Calculated properties

When a Ga atom (neighbours O at 1.79, 1.80 and 1.87 Å; nearest metal Zn at 2.87 Å; 1.6 Å from the defect) with the most spin in its sphere at an O vacancy (charge +1; the missing O was bonded to 2 In, 1 Ga and 1 Zn; nearest metals Ga at 1.6 Å, Zn at 2.0 Å, In at 2.1 Å, In at 2.5 Å and Zn at 3.3 Å) in a-InGaZnO$_4$ obtained at a quenching rate of 3 K ps⁻¹ is calculated with HSE06 on r2SCAN geometries (remark: not checked against measurements; a learned potential made the glass; this method's Ga and In couplings were 30 to 70% too small in two measured radicals; the isotropic part lacks core polarization; this form is never the stable one in HSE06), the isotropic ⁶⁹Ga hyperfine coupling is 554 MHz, the principal ⁶⁹Ga hyperfine value (smallest in size) is 499 MHz, the principal ⁶⁹Ga hyperfine value (middle in size) is 503 MHz and the principal ⁶⁹Ga hyperfine value (largest in size) is 660 MHz. We ran scalar-relativistic r2SCAN on the magnesium–indium neutral-atom pair in isolation (lowest unrestricted SCF solution located) and found that its net number of unpaired spins (1.1 Å apart) is 3, its net number of unpaired spins (1.2 Å apart) is 3, its net number of unpaired spins (1.3 Å apart) is 3, its net number of unpaired spins (1.4 Å apart) is 3, its net number of unpaired spins (1.5 Å apart) is 3 and its net number of unpaired spins (1.6 Å apart) is 3. When the etch step HF(g) → F (on 1 Pt) + H (on 1 Pt) (HF breaking its H-F bond) on clean (111) surface of platinum (1.07 nm² supercell) is calculated with RPBE//r2SCAN+rVV10 (remark: not checked against measurements; its electronic state is in doubt), the adsorption energy before reaction (negative if bound) is 0.05 eV and the reaction energy (from the separated reactants to the product) is 0.74 eV. When Mg on Hf's site next to N on O's site in monoclinic HfO2 (space group P21/c) (charge 0, at a 3-fold site of O, C1 symmetry) is calculated with RPBE at r2SCAN's lattice, the bond length N-O (at the defect) is 1.390 Å. When the aqueous cleavage of the Si-O bond of SiF3-OSi(CH3)3 (a cluster model of a silylated oxide or low-k film) by OH⁻ (3 further explicit waters, etchant at 1 mol/L, associative path) is calculated with ωB97M-V/SMD//B3LYP-D4 (remark: this method missed its lab check; in ωB97M-V/SMD it lies below a neighboring minimum, so is no barrier from that side), the Gibbs energy of the fourth transition state relative to the separated reactants (Si-O breaks, 25 °C) is -19.4 kJ/mol. When initially bare AlN(10-10), after adsorbing 2.2 F per nm² (0.93 nm² cell) is calculated with r2SCAN+rVV10, the shift of the vacuum level from the unmodified surface (against the potential deep in the slab) is 1.15 eV. When the decomposition of chemisorbed or physisorbed AlClI$_3$ to surface-bound AlI$_3$ and Cl on Al/Ir-terminated IrAl(110) is calculated with rev-vdW-DF2 (remark: this method puts whole depositions too far uphill; a bond is so stretched that an adsorbate may be little more than its pieces), the reaction energy (each species adsorbed separately) is 0.26 eV. We ran hybrid DFT (HSE06) on Co-doped polar orthorhombic Hf$_{0.5}$Zr$_{0.5}$O$_2$ (Pca2₁) with Co on 9.38% of cation sites and charge-compensating vacancies on 4.69% of O sites (mechanically free, single Zr$_{15}$Hf$_{14}$Co$_3$O$_{61}$ SQS, monodomain, long axis as 1, polarization as 3, sign of P taken from the fluorite reference) (remark: not checked against measurements) and found that its piezoelectric constant e33 is -0.68 C/m², its piezoelectric constant e31 is -0.05 C/m², its piezoelectric constant e32 is -0.92 C/m², its piezoelectric constant e15 is 0.20 C/m² and its piezoelectric constant e24 is 0.85 C/m². When the lithium–bismuth neutral-atom pair in isolation (lowest state found, impact parameter b = 0, vs. E$_{cm}$) is calculated with scalar-relativistic Hartree-Fock (remark: not checked against measurements), the distance of closest approach (at 300 eV) is 0.576 Å, the distance of closest approach (at 1000 eV) is 0.370 Å and the distance of closest approach (at 3000 eV) is 0.230 Å. When the band of the umbrella of GeH3 bonded to Ge (one mode per cell) at the reacting site after the step GeH4(g) → GeH3* + H* (at the two atoms of one dimer (bare Ge and bare Ge)) on H/Si(001)-(2×1) (fully covered apart from the reacting sites) (2.4 nm² surface cell) is calculated with rev-vdW-DF2 (remark: the product may have lower forms), the harmonic wavenumber is 742 cm-1. We ran DFT (r2SCAN) on an O atom (bonded to 1 In and 3 Zn; to 4 Zn without the defect; 2.11 Å from the defect) at an O vacancy (charge +2; the missing O was bonded to 2 In and 2 Zn; nearest metals In at 1.8 Å, Zn at 2.2 Å, Zn at 2.5 Å, In at 2.9 Å and Zn at 3.2 Å) in amorphous In-Zn-O with In:Zn = 1:5 (remark: not checked against measurements; a learned potential made the glass; without the cell's charged background, about 0.2 eV higher per unit of positive charge; with the core hole its sign may differ) and found that its initial-state O 1s binding-energy shift (relative to its element's mean in the defect-free film) is 0.11 eV and its initial-state O 1s binding-energy shift (relative to the same atom without the defect) is 0.34 eV. We ran r2SCAN+rVV10 on the band of the antisymmetric C-H stretch of CH3 bonded to N (the lower in wavenumber of 2 such; 4 modes per cell) at the reacting site after the step Hf(NMe2)4 → Hf(NMe2)3* + NMe2* on adsorbate-free Ru(0001) (1.0 nm² surface cell) (remark: the product may have lower forms) and found that its mean length of the stretching bonds is 1.103 Å and its Cartesian force constant between the bond's two atoms (along the bond) is 26.9 eV/Å².